{"compound": "tetragonal Rh5KP3", "space_group": "P4/nmm", "method": "r²SCAN", "bulk elastic modulus [GPa]": 51}